Simulation summary

| compound | space group | system | theory | result |
|---|---|---|---|---|
| nickel germanide Ni3Ge | I4/mmm | - | SG4 | cell volume per atom 11.0 Å³/atom |
| iron niobium fluoride FeNbF6 | Fm-3m | (001)-plane biaxial strain: -1% | PET-OMat-S (machine-learned potential) | lowest optical phonon frequency at Γ (imaginary shown as negative) -42.50 cm-1 |